Simulation summary

- Cs2Li2TiSe4 [C222]: MACE-MPA-0 (machine-learned potential) VRH shear modulus G 10.81 GPa, Young's modulus (Voigt–Reuss–Hill average) 26.74 GPa, ω_max(Γ) of the simulation cell 364.3 cm⁻¹, Poisson's ratio (Voigt–Reuss–Hill average) 0.237, polycrystalline longitudinal sound velocity 2.914 km/s, polycrystalline transverse sound velocity 1.712 km/s
- Hg2Zn3SeTe4 [R3m], (11-20) surface, 6.5 Å film: HSE06 hybrid DFT electron affinity χ 3.78 eV
- NaMg2AlS4(100) [I-42m], 9.0 Å film: HSE06 hybrid DFT calculated smallest valence-to-conduction band gap at the same k-point 3.063 eV
- Ag2In2Sn(100) [P4/mbm], 8.2 Å film: DFT (PBEsol) WF 4.32 eV
- Sc2Ni6B [Fm-3m], Ga substituting for B, 1 in 4: r2SCAN meta-GGA unit-cell parameter a 7.602 Å, mean dopant-site bond length (CN = 6) 2.277 Å, ΔV/V (per-atom volumes) 3.733 %
- Mo2C (dimolybdenum carbide) [P-31m], point defect Pb_Mo, 1 in 18: r2SCAN meta-GGA average DOS within approximately ±0.4 eV of the Fermi level 0.572 states/eV per atom
- Au5InGe [P4/mmm], point defect V_In^{0}, 28-atom cell, from the pure elements: DFT (PBEsol) E_form 1.14 eV
- HfSn2PtSe8 [Cm]: HLE17 directionally averaged hole effective mass (harmonic mean) 0.514 m_0
- Zr3In [P6_3/mmc], point defect Cd_In (site 2 of 2), 1 in 8: PET-OMat-S (machine-learned potential) energy of substitution 0.65 eV
- TiRh2Ni [P4/mmm], point defect Ni_Rh^{0}, 32-atom cell: HISS average DOS within approximately ±0.4 eV of the Fermi level 0.542 states/eV per atom
- AgCu2PS4 [Pmn2_1], point defect Te_Cu, 1 in 8: r2SCAN meta-GGA mean dopant-site bond length (CN = 4) 2.699 Å, ΔV/V (per-atom volumes) 5.141 %
- Sr3La4O9 [R3]: HSE06 hybrid DFT atomic volume 18.5 Å3/atom